First-principles data

DFT (PBEsol) predicts that ordered Sr₂AlTa₀.₅Nb₀.₅O₆ (I4/mmm) (remark: doubtful: the cell and its end members may not have kept one structure) has a ΔE_mix vs. P4/mmm Sr₂AlNbO₆ and P4/mmm Sr₂AlTaO₆ of 0.119 meV/atom.